DFT results

1. amorphous InGaZnO_x (In/Ga/Zn molar ratio 4/1/1), O atom (bonded to 2 In and 1 Ga; 3.98 Å from the defect) at an O vacancy holding one H (charge +1; as H on metal; the missing O was bonded to 4 In; nearest metals In at 2.1 Å, In at 2.2 Å, In at 2.3 Å, In at 2.8 Å and In at 3.8 Å): LAK on r²SCAN geometries (remark: such values missed their lab check; a learned potential made the glass) NQCC C_Q for ¹⁷O 5.03 MHz
2. amorphous InGaZnO_x (In/Ga/Zn molar ratio 1/1/2), O atom (bonded to 2 In and 2 Zn; 3.30 Å from the defect) at an O vacancy holding one H (charge +1; as H on metal; the missing O was bonded to 1 In, 1 Ga and 2 Zn; nearest metals Ga at 1.8 Å, Zn at 2.2 Å, In at 2.5 Å, Zn at 2.9 Å and Ga at 3.2 Å): HSE06 on r²SCAN geometries (remark: such values missed their lab check; a learned potential made the glass) NQCC C_Q for ¹⁷O -4.86 MHz
3. a-GaZnO (Ga:Zn = 5:1), O atom (neighbours Ga at 1.87 Å (which has 4 O), Ga at 1.87 Å (4 O), Zn at 1.97 Å (4 O); 2.53 Å from the defect) at an O vacancy (charge 0; the missing O was bonded to 2 Ga and 1 Zn; nearest metals Ga at 1.4 Å, Ga at 1.6 Å, Zn at 2.3 Å, Ga at 2.8 Å and Ga at 3.2 Å): LAK on r²SCAN geometries (remark: such values missed their lab check; a learned potential made the glass) NQCC C_Q for ¹⁷O 4.77 MHz, electric field gradient asymmetry parameter 0.41
4. amorphous InGaZnO_x (In/Ga/Zn molar ratio 1/4/1), O atom (bonded to 3 Ga; 2.36 Å from the defect) at an O vacancy holding two H (charge +2; as one H on metal and a hydroxyl; the missing O was bonded to 3 Ga and 1 Zn; nearest metals Ga at 1.8 Å, Ga at 2.0 Å, Ga at 2.4 Å, Zn at 2.7 Å and Ga at 3.5 Å): LAK on r²SCAN geometries (remark: such values missed their lab check; a learned potential made the glass) NQCC C_Q for ¹⁷O 5.87 MHz
5. a-In2O3, O atom (bonded to 3 In; 2.64 Å from the defect) at an O vacancy holding one H (charge -1; as H on metal; the missing O was bonded to 3 In; nearest metals In at 1.7 Å, In at 1.9 Å, In at 2.2 Å, In at 3.3 Å and In at 3.7 Å): HSE06 on r²SCAN geometries (remark: such values missed their lab check; a learned potential made the glass; the structure isn't a minimum in HSE06; it may ionize in a larger cell; metals trap two of the electrons, and in HSE06 such forms are almost never as stable as charge +1) NQCC C_Q for ¹⁷O 4.64 MHz
6. amorphous Ga-Zn oxide (Ga:Zn = 1:2), O atom (bonded to 2 Ga and 1 Zn; 2.78 Å from the defect) at an O vacancy holding one H (charge +1; as H on metal; the missing O was bonded to 1 Ga and 3 Zn; nearest metals Zn at 1.8 Å, Zn at 1.9 Å, Zn at 2.8 Å, Ga at 3.0 Å and Zn at 3.2 Å): r2SCAN (remark: such values missed their lab check; a learned potential made the glass; includes a lasting rearrangement of the glass) NQCC C_Q for ¹⁷O 5.24 MHz, electric field gradient asymmetry parameter 0.84
7. a-GaZnO (Ga:Zn = 1:1), O atom (bonded to 4 Zn; 3.75 Å from the defect) at an O vacancy (charge +2; the missing O was bonded to 1 Ga and 3 Zn; nearest metals Ga at 2.1 Å, Zn at 2.2 Å, Zn at 2.3 Å, Zn at 2.4 Å and Zn at 3.7 Å): LAK on r²SCAN geometries (remark: such values missed their lab check; a learned potential made the glass; the sign means little, as η is near 1) NQCC C_Q for ¹⁷O 2.35 MHz
8. amorphous InGaZnO_x (In/Ga/Zn molar ratio 2/3/1), O atom (bonded to 1 In and 2 Ga; 3.50 Å from the defect) at an O vacancy holding one H (charge +1; as H on metal; the missing O was bonded to 2 Ga and 1 Zn; nearest metals Ga at 1.7 Å, Ga at 1.7 Å, Zn at 2.6 Å, Ga at 3.5 Å and Zn at 3.5 Å): HSE06 on r²SCAN geometries (remark: such values missed their lab check; a learned potential made the glass; includes a lasting rearrangement of the glass) NQCC C_Q for ¹⁷O -3.89 MHz
9. a-InGaO (In:Ga = 1:2), O atom (bonded to 3 Ga; 3.01 Å from the defect) at an O vacancy holding two H (charge +2; as one H on metal and a hydroxyl; the missing O was bonded to 2 In and 1 Ga; nearest metals Ga at 1.9 Å, In at 2.3 Å, In at 2.4 Å, In at 3.4 Å and Ga at 3.5 Å): r2SCAN (remark: such values missed their lab check; a learned potential made the glass; includes a lasting rearrangement of the glass) NQCC C_Q for ¹⁷O 4.90 MHz, electric field gradient asymmetry parameter 0.73
10. a-InZnO (In:Zn = 5:1), O atom (bonded to 3 In and 1 Zn; 2.29 Å from the defect) at an O vacancy holding one H (charge -1; as H on metal; the missing O was bonded to 4 In; nearest metals In at 1.7 Å, In at 2.4 Å, In at 2.4 Å, In at 2.8 Å and Zn at 3.4 Å): LAK on r²SCAN geometries (remark: such values missed their lab check; a learned potential made the glass; metals trap two of the electrons, and in HSE06 such forms are almost never as stable as charge +1) NQCC C_Q for ¹⁷O 3.03 MHz
11. amorphous InGaZnO_x (In/Ga/Zn molar ratio 2/1/1), O atom (bonded to 3 In and 1 Zn at 1.98 to 2.28 Å), pristine structure from quench run 8: r²SCAN with semicore states (remark: such values missed their lab check; a learned potential made the glass) NQCC C_Q for ¹⁷O 1.70 MHz
12. amorphous InGaZnO_x (In/Ga/Zn molar ratio 1/3/6), O atom (bonded to 2 In and 2 Zn at 1.90 to 2.33 Å), pristine structure from quench run 8: r²SCAN with semicore states (remark: such values missed their lab check; a learned potential made the glass) NQCC C_Q for ¹⁷O -2.87 MHz
13. a-InZnO (In:Zn = 1:2), O atom (bonded to 2 In and 2 Zn; 3.49 Å from the defect) at interstitial H (charge -1; as H on metal; nearest metals Zn at 1.7 Å, Zn at 1.8 Å, In at 2.9 Å, Zn at 3.0 Å and Zn at 3.2 Å): HSE06 on r²SCAN geometries (remark: such values missed their lab check; a learned potential made the glass; usually not the lowest form at this charge) NQCC C_Q for ¹⁷O -1.28 MHz
14. a-InZnO (In:Zn = 1:3), O atom (bonded to 2 In and 2 Zn; 2.98 Å from the defect) at interstitial H (charge +1; as a hydroxyl; nearest metals Zn at 2.3 Å, Zn at 2.4 Å, In at 2.6 Å, In at 2.8 Å and In at 2.9 Å): LAK on r²SCAN geometries (remark: such values missed their lab check; a learned potential made the glass) NQCC C_Q for ¹⁷O -2.25 MHz
15. amorphous In-Ga-Zn oxide (In:Ga:Zn = 1:2:1), O atom (bonded to 2 Ga and 1 Zn at 1.83 to 1.95 Å), defect-free, quenched sample 8: r²SCAN with semicore states (remark: such values missed their lab check; a learned potential made the glass) NQCC C_Q for ¹⁷O 4.84 MHz
16. amorphous InGaZnO_x (In/Ga/Zn molar ratio 3/1/1), O atom (bonded to 3 In; 3.94 Å from the defect) at interstitial H (charge -1; as H on metal; nearest metals In at 1.9 Å, In at 2.2 Å, Ga at 2.8 Å, Zn at 2.9 Å and In at 2.9 Å): r2SCAN (remark: such values missed their lab check; a learned potential made the glass; usually not the lowest form at this charge) NQCC C_Q for ¹⁷O 3.75 MHz, electric field gradient asymmetry parameter 0.51
17. amorphous InGaZnO4 of low density (5.53 g/cm³), O atom (bonded to 1 In, 2 Ga and 1 Zn; 2.65 Å from the defect) at an O vacancy (charge 0; the missing O was bonded to 2 In and 2 Ga; nearest metals Ga at 1.8 Å, In at 1.9 Å, Ga at 2.4 Å, In at 2.6 Å and Ga at 3.4 Å): HSE06 on r²SCAN geometries (remark: such values missed their lab check; a learned potential made the glass) NQCC C_Q for ¹⁷O 2.97 MHz
18. a-InGaO (In:Ga = 1:5), O atom (bonded to 3 Ga; 2.86 Å from the defect) at an O vacancy holding one H (charge -1; as H on metal; the missing O was bonded to 3 Ga; nearest metals Ga at 1.4 Å, Ga at 1.9 Å, Ga at 2.0 Å, Ga at 3.2 Å and Ga at 3.5 Å): r2SCAN (remark: such values missed their lab check; a learned potential made the glass; metals trap two of the electrons, and in HSE06 such forms are almost never as stable as charge +1) NQCC C_Q for ¹⁷O 5.26 MHz, electric field gradient asymmetry parameter 0.46
19. a-GaZnO (Ga:Zn = 2:1), O atom (bonded to 3 Ga; 3.34 Å from the defect) at interstitial H (charge -1; as H on metal; nearest metals Ga at 1.6 Å, Zn at 2.5 Å, Zn at 3.0 Å, Zn at 3.1 Å and Zn at 3.2 Å): HSE06 on r²SCAN geometries (remark: such values missed their lab check; a learned potential made the glass; usually not the lowest form at this charge) NQCC C_Q for ¹⁷O 6.04 MHz
20. amorphous In-Ga oxide (In:Ga = 1:1), O atom (bonded to 2 In and 1 Ga at 1.82 to 2.10 Å), defect-free, quenched sample 8: r²SCAN with semicore states (remark: such values missed their lab check; a learned potential made the glass) NQCC C_Q for ¹⁷O 4.65 MHz
21. amorphous In-Ga-Zn oxide (In:Ga:Zn = 10:1:1), O atom (bonded to 3 In and 1 Zn; 3.17 Å from the defect) at an O vacancy (charge +2; the missing O was bonded to 2 In and 2 Zn; nearest metals Zn at 2.2 Å, In at 2.3 Å, In at 2.5 Å, Zn at 2.5 Å and In at 3.4 Å): r2SCAN (remark: such values missed their lab check; a learned potential made the glass) NQCC C_Q for ¹⁷O -1.65 MHz, electric field gradient asymmetry parameter 0.65
22. amorphous In-Zn oxide (In:Zn = 2:1), O atom (of a hydroxyl; neighbours In at 2.17 Å (which has 6 O), In at 2.20 Å (6 O); H at 0.972 Å; 0.97 Å from the defect) at interstitial H (charge -1; as a hydroxyl; nearest metals In at 2.4 Å, In at 2.6 Å, Zn at 2.7 Å, Zn at 2.7 Å and In at 2.8 Å): LAK on r²SCAN geometries (remark: such values missed their lab check; a learned potential made the glass; it may ionize in a larger cell; metals trap two of the electrons, and in HSE06 such forms are almost never as stable as charge +1) NQCC C_Q for ¹⁷O -5.91 MHz, electric field gradient asymmetry parameter 0.47
23. amorphous In-Ga-Zn oxide (In:Ga:Zn = 2:1:3), O atom (bonded to 2 Ga and 1 Zn; 3.11 Å from the defect) at an O vacancy holding two H (charge +2; as one H on metal and a hydroxyl; the missing O was bonded to 2 In and 2 Zn; nearest metals In at 2.1 Å, In at 2.2 Å, Zn at 2.6 Å, Zn at 3.1 Å and Zn at 3.2 Å): r2SCAN (remark: such values missed their lab check; a learned potential made the glass) NQCC C_Q for ¹⁷O 5.09 MHz, electric field gradient asymmetry parameter 0.69
24. amorphous InGaZnO_x (In/Ga/Zn molar ratio 3/2/1), O atom (bonded to 2 In, 1 Ga and 1 Zn; 3.06 Å from the defect) at an O vacancy holding one H (charge -1; as H on metal; the missing O was bonded to 2 In and 2 Ga; nearest metals Ga at 1.6 Å, Ga at 1.7 Å, In at 2.5 Å, In at 2.9 Å and In at 3.5 Å): HSE06 on r²SCAN geometries (remark: such values missed their lab check; a learned potential made the glass; metals trap two of the electrons, and in HSE06 such forms are almost never as stable as charge +1; includes a lasting rearrangement of the glass) NQCC C_Q for ¹⁷O -2.71 MHz